Computed values

When orthorhombic In4AgZn3Zr4 [Imm2] is calculated with PBEsol (remark: doubtful: the cell and its end members may not have kept one structure), the mixing enthalpy with respect to P63/mmc ZrAgIn and P63/mmc ZrZnIn is 2.296 meV/atom.